Simulation summary

* Ag4Sn (P21/m): r²SCAN+rVV10 spin polarisation of the current, negative for the minority spin 0.00 %, root-mean-square Fermi velocity 10.28 10⁵ m/s, lowest plasma frequency of any direction 5.49 eV, resistivity times mean free path 13.3 10⁻¹⁶ Ω m², resistivity times mean free path, along the best axis 10.9 10⁻¹⁶ Ω m², resistivity times mean free path, along the worst axis 16.9 10⁻¹⁶ Ω m²
* Au1 Ra1 (Pm-3m, #221): anisotropic Eliashberg theory in r²SCAN superconducting temperature by anisotropic Eliashberg theory in r2SCAN 0.8 K
* YInO2 (Cm): DFT (r2SCAN) magnetic moment 0.00 μB/atom
* As8 Ba3 Ca1 Ce3 Th1 (R-3m, #166), temperature: 600, bands: hse06, carriers: holes, doping: 19: r²SCAN's bands fitted to HSE06's (with spin-orbit coupling) band gap of the bands used, in HSE06 with spin-orbit coupling 0.81 eV
* N2 Zr3 (R-3m, #166), (01-18) surface: DFT (PBEsol) work function 2.90 eV
* wurtzite GaP (P63mc), temperature: 300: hybrid DFT (HSE06) lattice thermal conductivity in its best direction at 300 K by the Boltzmann equation in HSE06 116.55 W/(m K), mean lattice thermal conductivity with one isotope of each element at 300 K by the Boltzmann equation in HSE06 126.12 W/(m K), share of the heat-carrying phonons' scattering that is by four-phonon collisions at 300 K by the Boltzmann equation in HSE06 20.0 %, free path beyond which half of the heat is carried at 300 K by the Boltzmann equation in HSE06 1199.0 nm, lattice thermal conductivity along a at 300 K by the Boltzmann equation in HSE06 116.55 W/(m K), lattice thermal conductivity along b at 300 K by the Boltzmann equation in HSE06 116.55 W/(m K) [experiment: GaP (F-43m): thermal conductivity = 110 W/(m K) (298 K, undoped)]
* Cu1 Ga2 Hf10 Sb5 (Cm, #8): hybrid DFT (HSE06) theoretical band gap 0.00 eV
* Ag2 Be1 Ge1 S4 (I-4, #82): hybrid DFT (HSE06) theoretical band gap 2.70 eV